{"compound": "Zr₂TiGeO₈(100) slab", "space_group": "Cmmm", "system": "9.9 Å film", "method": "DFT-HSE06", "electron affinity [eV]": 5.8}
{"compound": "La₃YNi₈", "space_group": "Cm", "system": "neutral Va_{Ni} (site 4 of 4), 36-atom cell", "method": "DFT-r2SCAN", "mean outward shift of the defect site's first shell of neighbours [Å]": 0.097, "largest shift of a host atom [Å]": 0.237}
{"compound": "YNi₄Sn₆(001) slab", "space_group": "I4̄2m", "system": "4.6 Å film", "method": "DFT-HSE06", "density of states within about 0.2 eV of the Fermi level [states/eV per atom]": 0.445}
{"compound": "MnNi₂Al₃", "space_group": "P4/mmm", "method": "DFT-PBEsol", "transverse speed of sound in a polycrystal [km/s]": 3.765, "elastic Debye temperature [K]": 545.5}
{"compound": "GaAl₂P₃(110) slab", "space_group": "C222₁", "system": "15.5 Å film", "method": "HISS", "electron affinity [eV]": 4.5}
{"compound": "Ba₂N₆BrCl", "space_group": "Pm", "method": "DFT-HSE06", "calculated band gap [eV]": 5.4}
{"compound": "YHBrI", "space_group": "P6₃mc", "system": "two-dimensional structure, 2 layers", "method": "rVV10", "remark": "doubtful", "ionization energy [eV]": 6.0}
{"compound": "Mg₄ZrNb₃N₈", "space_group": "R3̄m", "system": "neutral Va_{N} (next to 3 Mg, 2 Nb and 1 Zr), 32-atom cell, from the pure elements", "method": "DFT-r2SCAN", "formation energy [eV]": 3.4}